hydrogen-terminated germanium (111) with one Ge-H bond per top-layer atom, etch step (*Ge)SiI3 → *GeI + SiI2(g) (SiI2 leaving), A_cell = 1.25 nm² by RPBE//r2SCAN+rVV10 (remark: r2SCAN+rVV10 missed its lab check on barriers) -> Ea 1.20 eV, Ea,rev (from adsorbed products) 0.46 eV, overall activation energy (maximum energy rise from any state to any later state, desorption included) 1.20 eV
near-interfacial H_i defect in the SiO2-on-4H-SiC(11-20) structure, 2.2 Å from interface 1 on the a-SiO2 side, q = +1: 1 O neighbours, q = -1: 1 O neighbours, EF = E_VBM(4H-SiC), H2 molecule as reference by r2SCAN (remark: one site in one model; includes a wider rearrangement of the stack; the defect moves or rebonds away from this site; its depth differs with its charge; not checked against measurements) -> defect formation energy in charge state +1 -3.77 eV
2H-AlN, interstitial oxygen atom, net spin moment: 1 μB for charge -1, 0 μB for charge -2, metastable defect configuration for charge -1 by DD-r2SCAN (remark: one charge is never the lowest (negative U); such values missed their lab check) -> PL band width W(0 K) for electron capture by the -1 state 0.76 eV, emission linewidth at 0 K for hole capture by the -2 charge state 0.44 eV
Mn in place of one Ti atom 4.2 Å below the TiN(100) surface by BEEF-vdW on rescaled rev-vdW-DF2 geometries (remark: the same calculation in rev-vdW-DF2 missed its lab check on pure metals) -> energy of substituting a free manganese atom for titanium, with the removed atom going to solid titanium -0.16 eV
a-InGaZnO (In:Ga:Zn = 1:3:6), O atom (bonded to 2 Ga and 1 Zn; 3.63 Å from the defect) at an O vacancy holding one H (charge -1; as H on metal; the missing O was bonded to 4 Zn; nearest metals Zn at 1.6 Å, Zn at 1.8 Å, Zn at 1.8 Å, Zn at 2.3 Å and Zn at 3.1 Å) by r2SCAN (remark: not checked against measurements; a learned potential made the glass; metals trap two of the electrons, and in HSE06 such forms are almost never as stable as charge +1; without the cell's charged background, about 0.2 eV higher per unit of positive charge; with the core hole its sign may differ) -> initial-state O 1s core-level binding energy shift relative to the O average in the defect-free film -0.40 eV, initial-state chemical shift of the O 1s XPS binding energy from the same atom's defect-free value -0.30 eV
Al1 Ni1 [Pm-3m], osmium diffusion by exchange with a vacancy, Ni-site substitutional–vacancy pair, vacancy also on the Ni site by r2SCAN (remark: not checked against measurements) -> binding energy of the solute–vacancy pair (positive values mean binding) 0.05 eV
bare InN(10-10) surface, reaction C3H8(g) → CH(CH3)2* + H* (dissociative adsorption; CH(CH3)2 goes to the In atom and H to the N atom) at two top atoms that face each other across a trough (bare In and bare N), in-plane supercell area 1.61 nm² by transition-state theory on r2SCAN+rVV10 (remark: this method missed its lab check on barriers) -> lg(r/s⁻¹) per free surface site, gas → TS, 1 Torr, 400 °C -0.3, lg(r/s⁻¹) per free surface site, gas → TS, 1 Torr, 550 °C 0.1, lg(r/s⁻¹) per free surface site, gas → TS, 1 Torr, 700 °C 0.4, common logarithm of the rate constant in s⁻¹ for the adsorbed reactant to cross the barrier at 400 °C 7.1, common logarithm of the rate constant in s⁻¹ for the adsorbed reactant to cross the barrier at 550 °C 8.0, common logarithm of the rate constant in s⁻¹ for the adsorbed reactant to cross the barrier at 700 °C 8.6
amorphous indium zinc oxide with an atomic In:Zn ratio of 2:1, O atom (bonded to 3 In at 2.08 to 2.17 Å), pristine structure from quench run 7 by HSE06 on r2SCAN geometries (remark: such values missed their lab check; a learned potential made the glass) -> ¹⁷O QCC (C_Q) 5.82 MHz
CuAu-I ordered InGaAs2, substitutional zinc impurity at the gallium site adjacent to an arsenic-site vacancy, In and Ga in alternate (001) planes (the real alloy is mostly random), charge +2, atom: In with 3 As at 2.57 to 2.58 Å, 3.1 Å from the defect by r2SCAN ΔSCF (remark: such values missed their lab check, which had only other elements; one k-point can split like atoms by about 0.3 eV) -> initial-state contribution to the In 3d core-level shift relative to the perfect crystal 1.00 eV
outward diffusion of B at the Al-terminated γ-TiAl(110) surface, indices of the four-atom cell, 1.5 B atoms/nm², from its most stable site 2.15 to 5 Å deep to that up to 2.15 Å deep by RPBE on rescaled rev-vdW-DF2 geometries (remark: not checked against measurements; a whole plane shifted sideways, so it may depend on the slab's size) -> overall barrier height excluding zero-point energy 1.97 eV
silicon adatom on free-standing single-layer phosphorene by dielectric-dependent range-separated hybrid r2SCAN -> equilibrium charge state at midgap 0.00 e, maximum stable charge state 1 e, smallest stable q (signed) 0.00 e
theta-Al2O3, substitutional nitrogen impurity at the oxygen site adjacent to an aluminum-site vacancy, charge +1, spin 1/2, on the Al site with 4 O at a mean 1.77 Å and the O site with 3 Al at a mean 1.83 Å, about C1 symmetry, nucleus: O with 1 N at 1.20 Å and 2 Al at 2.00 to 2.07 Å, 1.2 Å from the atom with the most spin by r2SCAN on HSE06 geometries (remark: the sign means little, as η is near 1) -> eQV_zz/h at the ¹⁷O nucleus -5.63 MHz